First-principles data

reaction Mo(cyclo[C(CH2)CHCHCHCHCH])(PhMe)* → Mo(PhMe)* + cyclo[C(CH2)CHCHCHCHCH]* on Mo(110) precovered with 9.1 O per nm², surface cell area 1.75 nm²
functional: harmonic transition-state theory on RPBE//rev-vdW-DF2
remark: the saddle has no imaginary mode on a rigid slab; the saddle is mainly another motion than the bond's breaking
log10 kf(200 °C) in s⁻¹: 10.5
log10 kf(300 °C) in s⁻¹: 10.9
log10 kf(400 °C) in s⁻¹: 11.1
log₁₀(k_−1/s⁻¹), reverse step, per site with θ = 1 for each reacting adsorbate, T = 300 °C: 2.6

reaction Ir(cod)(Cp)* → Ir(cyclo[CCHCHCHCH])(cod)* + H* on Ir(211) precovered with 7.7 NH per nm², 1.82 nm² cell, cod: 1,5-cyclooctadiene
functional: harmonic transition-state theory on RPBE//rev-vdW-DF2
remark: an adsorbate's ring lies on the surface, and has nearly left its metal; may be too fast, as any rise to the separated fragments isn't counted; the reactant is unbound in this method, so this means little
log10 kf(200 °C) in s⁻¹: 13.0
log10 kf(300 °C) in s⁻¹: 13.1
log10 kf(400 °C) in s⁻¹: 13.1

reaction Rh(EtCp)(chd)* → Rh(cyclo[C(CHCH3)CHCHCHCH])(chd)* + H* on Rh(111) precovered with 1.3 (EtCp) per nm², 1.57 nm² cell, chd: 1,3-cyclohexadiene
functional: harmonic transition-state theory on rev-vdW-DF2
remark: this method missed its lab check on clean surfaces' barriers; may be too fast, as any rise to the separated fragments isn't counted
log10 kf(200 °C) in s⁻¹: 9.9
log10 kf(300 °C) in s⁻¹: 10.4
log10 kf(400 °C) in s⁻¹: 10.8

the reaction NH3* + F* → NH2* + HF* on Si-terminated Mo5Si3(110)
functional: harmonic transition-state theory on optB88-vdW//rev-vdW-DF2
remark: the same calculation in rev-vdW-DF2 missed its lab check on barriers; a lower minimum lies just before the saddle
log10 of the forward rate constant in site⁻¹ s⁻¹ at 200 °C and unit coverages: 0.6
log10 of the forward rate constant in site⁻¹ s⁻¹ at 300 °C and unit coverages: 2.5
log10 of the forward rate constant in site⁻¹ s⁻¹ at 400 °C and unit coverages: 3.9

reaction AlH3(N(CH3)3)* → AlH2(N(CH3)3)* + H* on Al-terminated γ-TiAl(110) precovered with 6.6 I per nm², surface cell area 1.37 nm²
functional: harmonic transition-state theory on rev-vdW-DF2
remark: this method missed its lab check on clean surfaces' barriers; the layer rearranges into a higher form than its reference, and a lower one may exist; it may split as it lands; the surface itself rearranges; may include a further rebuilding of the surface; no saddle was found on the path; may be too fast, as any rise to the separated fragments isn't counted
log10 kf(200 °C) in s⁻¹: 12.2
log10 kf(300 °C) in s⁻¹: 12.3
log10 kf(400 °C) in s⁻¹: 12.5

CH2CN* dissociation to CHCN* + H* on the RuAl(110) surface exposing both Al and Ru
functional: harmonic transition-state theory on rev-vdW-DF2
remark: this method missed its lab check on barriers
log10 kf(200 °C) in s⁻¹: 5.5
log10 kf(300 °C) in s⁻¹: 6.9
log10 kf(400 °C) in s⁻¹: 7.8
log₁₀(k_−1/s⁻¹), reverse step, per site with θ = 1 for each reacting adsorbate, T = 300 °C: 7.3

dissociation of adsorbed HCl into adsorbed Cl and H on Si-terminated IrSi(011) (lattice axes ordered b < a < c) precovered with 10.2 P per nm², surface cell area 1.57 nm²
functional: harmonic transition-state theory on RPBE//rev-vdW-DF2
remark: the surface itself rearranges
log10 kf(200 °C) in s⁻¹: 5.4
log10 kf(300 °C) in s⁻¹: 6.6
log10 kf(400 °C) in s⁻¹: 7.4
log10 of the fraction of gas-phase collisions with the surface that lead to reaction at 300 °C: -8.4

SiH3CH3(ad) → SiH2CH3(ad) + H(ad) on Co/Si-terminated CoSi(100) precovered with CH2CHCH2 at 3.4 × 10¹⁴ cm⁻², surface cell area 1.17 nm²
functional: harmonic transition-state theory on RPBE//rev-vdW-DF2
remark: the layer rearranges into a higher form than its reference, and a lower one may exist; the barrier may be too high, as the path starts above the reactants' lowest state; the reactant is unbound in this method, so this means little
log10 kf(200 °C) in s⁻¹: 10.9
log10 kf(300 °C) in s⁻¹: 11.3
log10 kf(400 °C) in s⁻¹: 11.5